Computed values

ωB97M(2) with measured sublimation enthalpies run on the reaction Ir(acac)3(g) + 9/2 O2(g) → Ir(s) + 15 CO(g) + 21/2 H2(g), acac: acetylacetonate (remark: the same calculation in ωB97M-V missed its lab check) finished: enthalpy change of the reaction at 298 K = -4.98 eV
ωB97M(2) with measured sublimation enthalpies run on the reaction Ru(PhEt)(chd)(g) + 37/3 O3(g) → Ru(s) + 14 CO2(g) + 9 H2O(g), PhEt: ethylbenzene, chd: 1,3-cyclohexadiene (remark: the same calculation in ωB97M-V missed its lab check) finished: enthalpy change of the reaction at 298 K = -102.62 eV
ωB97M-V with measured sublimation enthalpies run on reaction Rh(MeCp)(chd)(g) + 12 H2O(g) → Rh(s) + C6H6(g) + 6 CO2(g) + 33/2 H2(g), chd: 1,3-cyclohexadiene (remark: this method missed its lab check) finished: enthalpy change of the reaction at 298 K = 4.28 eV
ωB97M-V with measured sublimation enthalpies and rev-vdW-DF2's formation energy of the solid run on reaction Co(iPr-dad)2(g) + AlH(CH3)2(g) → CoAl(s) + 14/3 CH3CCH(g) + 4 HCN(g) + 49/6 H2(g), iPr-dad: 1,4-diisopropyl-1,4-diazabutadiene (remark: this method missed its lab check) finished: enthalpy change of the reaction at 298 K = 13.98 eV